DFT results

When Al3PAs2 [Imm2, No. 44] (lattice parameters set to Ga3PAs2 values) is calculated with PBEsol, the bulk modulus is 82 GPa.

When rock-salt ScS [Fm-3m] is calculated with LDA, the bulk modulus is 124 GPa.

We ran PBE on AlSbO4 [P3121, No. 152] and found that its energy of formation is -1.84 eV/atom.

We ran PET-MAD-S 1.6 (machine-learned potential) on Sc2InN3 [P-3m1, No. 164] and found that its lowest optical phonon at the zone centre (negative if imaginary) is 134.3 cm⁻¹.

When FeCoPd2 [Fm-3m] is calculated with PW91, the density of states within about 0.2 eV of the Fermi level is 1.506 states/eV per atom, the mean Fermi velocity is 2.255 10⁵ m/s, the spin polarisation near the Fermi level is -85.95 % and the largest spin moment on one atom is 3.006 μB.

We ran PBEsol on Pt2GeSi [P21/m, No. 11] (lattice parameters set to Ni2GeSi values) and found that its density of states within about 0.2 eV of the Fermi level is 0.200 states/eV per atom.

We ran LDA on Sn2Ge2SSe3 [R-3m, No. 166] and found that its volume is 22.6 Å³/atom.

We ran PET-OMat-S (machine-learned potential) on CrNb3S6 [P6322, No. 182] (+1% biaxial strain parallel to (10-10)) and found that its volume is 17.7 Å³/atom.

We ran PBE+D3(BJ) on WTaS2Se2 [P-6m2, No. 187] and found that its volume is 19.3 Å³/atom.

We ran PBE+D3(BJ) on Cd2SnZnO4 [Pm, No. 6] (-2.4% biaxial strain parallel to (001)) (remark: doubtful: the gap is so narrow that the bands may be inverted) and found that its hole mass (harmonic mean over directions) is 0.559 m_e.

When CdHgS2 [P-4m2, No. 115] is calculated with r2SCAN, the bulk modulus is 60 GPa.

We ran LDA on TiCrRu2N4 [P3m1, No. 156] (at p = 2.5 GPa) and found that its density of states within about 0.2 eV of the Fermi level is 0.654 states/eV per atom.